| Crystal | Space group | Functional | Result |
|---|---|---|---|
| BaBe(PO<sub>4</sub>)F | Cc, no. 9 | r²SCAN | powder d<sub>eff</sub> 1.07 pm/V; max. d<sub>SHG</sub> (all polarizations parallel) 1.60 pm/V; Miller coefficient 0.216 pm/V |
| C<sub>6</sub>H<sub>6</sub>CaCl<sub>2</sub>N<sub>2</sub>O | Pc, no. 7 | r²SCAN | powder d<sub>eff</sub> 0.66 pm/V; max. d<sub>SHG</sub> (all polarizations parallel) 1.53 pm/V; Miller coefficient 0.148 pm/V |
| gamma-BaAlF<sub>5</sub> | - | r²SCAN | powder d<sub>eff</sub> 0.22 pm/V; max. d<sub>SHG</sub> (all polarizations parallel) 0.40 pm/V; Miller coefficient 0.123 pm/V |
| LiSrPO<sub>4</sub> | P6<sub>1</sub>, no. 169 | r²SCAN | powder d<sub>eff</sub> 0.40 pm/V; max. d<sub>SHG</sub> (all polarizations parallel) 0.94 pm/V; Miller coefficient 0.095 pm/V |
| Li<sub>3</sub>(N<sub>2</sub>H<sub>4</sub>)(BH<sub>4</sub>)<sub>3</sub> | P2<sub>1</sub>, no. 4 | r²SCAN | powder d<sub>eff</sub> 0.12 pm/V; max. d<sub>SHG</sub> (all polarizations parallel) 0.20 pm/V; Miller coefficient 0.042 pm/V |
| SrCaLaBiO<sub>6</sub> | Pc, no. 7 | r²SCAN | powder d<sub>eff</sub> 1.75 pm/V; max. d<sub>SHG</sub> (all polarizations parallel) 2.62 pm/V; Miller coefficient 0.055 pm/V |
| BiInO<sub>3</sub> | C2/c, no. 15 | r²SCAN | powder d<sub>eff</sub> 0.00 pm/V; max. d<sub>SHG</sub> (all polarizations parallel) 0.00 pm/V |
| ZnGa<sub>2</sub>Se<sub>2</sub>S<sub>2</sub> | P1, no. 1 | r²SCAN | powder d<sub>eff</sub> 21.0 pm/V; max. d<sub>SHG</sub> (all polarizations parallel) 31.5 pm/V; Miller coefficient 0.157 pm/V |
| 3R-ZrCl<sub>2</sub> | - | r²SCAN | powder d<sub>eff</sub> 131 pm/V; max. d<sub>SHG</sub> (all polarizations parallel) 189 pm/V; Miller coefficient 0.270 pm/V |
| Rb<sub>2</sub>PbO<sub>3</sub> | Cmc2<sub>1</sub>, no. 36 | r²SCAN | powder d<sub>eff</sub> 3.43 pm/V; max. d<sub>SHG</sub> (all polarizations parallel) 5.01 pm/V; Miller coefficient 0.234 pm/V |
| Mg<sub>3</sub>SeS<sub>2</sub> | Cc, no. 9 | r²SCAN | powder d<sub>eff</sub> 1.65 pm/V; max. d<sub>SHG</sub> (all polarizations parallel) 2.31 pm/V; Miller coefficient 0.065 pm/V |
| BaAg<sub>2</sub>SnTeS<sub>3</sub> | P1, no. 1 | r²SCAN | powder d<sub>eff</sub> 21.7 pm/V; max. d<sub>SHG</sub> (all polarizations parallel) 42.4 pm/V; Miller coefficient 0.107 pm/V |
| BeS | P6<sub>3</sub>mc, no. 186 | r²SCAN | powder d<sub>eff</sub> 1.69 pm/V; max. d<sub>SHG</sub> (all polarizations parallel) 3.30 pm/V; Miller coefficient 0.027 pm/V |
| Li2TaNbO6 | P4mm | r²SCAN | powder d<sub>eff</sub> 9.51 pm/V; max. d<sub>SHG</sub> (all polarizations parallel) 11.4 pm/V; Miller coefficient 0.296 pm/V |
| La<sub>2</sub>ZnTi<sub>3</sub>O<sub>10</sub> | I-4m2, no. 119 | r²SCAN | powder d<sub>eff</sub> 0.33 pm/V; max. d<sub>SHG</sub> (all polarizations parallel) 0.46 pm/V; Miller coefficient 0.004 pm/V |
| CuH<sub>10</sub>C<sub>10</sub>P<sub>2</sub>O<sub>2</sub>I | C2, no. 5 | r²SCAN | powder d<sub>eff</sub> 3.66 pm/V; max. d<sub>SHG</sub> (all polarizations parallel) 6.00 pm/V; Miller coefficient 0.228 pm/V |
| beta-Ca(BH<sub>4</sub>)<sub>2</sub> | P4<sub>2</sub>/m, no. 84 | r²SCAN | powder d<sub>eff</sub> 0.00 pm/V; max. d<sub>SHG</sub> (all polarizations parallel) 0.00 pm/V |
| Ca<sub>4</sub>ZnO<sub>5</sub> | I4, no. 79 | r²SCAN | powder d<sub>eff</sub> 1.39 pm/V; max. d<sub>SHG</sub> (all polarizations parallel) 3.37 pm/V; Miller coefficient 0.065 pm/V |
| VBO4 | I-4 | r²SCAN | powder d<sub>eff</sub> 6.73 pm/V; max. d<sub>SHG</sub> (all polarizations parallel) 9.20 pm/V; Miller coefficient 0.472 pm/V |
| Mg2Cd3Se5 | I-4m2 | r²SCAN | powder d<sub>eff</sub> 12.8 pm/V; max. d<sub>SHG</sub> (all polarizations parallel) 17.5 pm/V; Miller coefficient 0.150 pm/V |
| BaZnO2 | Pna21 | r²SCAN | powder d<sub>eff</sub> 4.44 pm/V; max. d<sub>SHG</sub> (all polarizations parallel) 6.63 pm/V; Miller coefficient 0.182 pm/V |
| BaAg<sub>2</sub>SiSe<sub>3</sub>S | P1, no. 1 | r²SCAN | powder d<sub>eff</sub> 7.03 pm/V; max. d<sub>SHG</sub> (all polarizations parallel) 12.1 pm/V; Miller coefficient 0.045 pm/V |
| C₄H₆AgN₃ | I4̄2d, No. 122 | r²SCAN | powder d<sub>eff</sub> 0.40 pm/V; max. d<sub>SHG</sub> (all polarizations parallel) 0.54 pm/V; Miller coefficient 0.046 pm/V |
| Ba<sub>2</sub>InSbSe<sub>5</sub> | Cmc2<sub>1</sub>, no. 36 | r²SCAN | powder d<sub>eff</sub> 6.08 pm/V; max. d<sub>SHG</sub> (all polarizations parallel) 10.9 pm/V; Miller coefficient 0.021 pm/V |